{"formula": "orthorhombic K₂AgVS₄", "sg": "Fddd", "xc": "r2SCAN+rVV10", "a-axis hole effective mass [m₀]": 0.77, "hole effective mass along b [m₀]": 1.6, "m*_h,∥c [m₀]": 3.0}
{"formula": "monoclinic Sc₄AuAsSe₂", "sg": "P2/m", "xc": "r²SCAN", "DOS(E_F) [per eV per atom]": 0.57}
{"formula": "tetragonal BaBi₂Sb", "sg": "P4/mmm", "xc": "r2SCAN+rVV10", "mean atomic volume [Å^3/atom]": 32.4}
{"formula": "CaLaMg4Pt2", "sg": "Amm2", "xc": "r²SCAN", "σ_abs/V for a small spherical nanoparticle in water at λ = 400–700 nm [μm²/μm³]": 24, "σ_abs/V for a small spherical nanoparticle in water at λ = 700–1350 nm [μm²/μm³]": 5.6}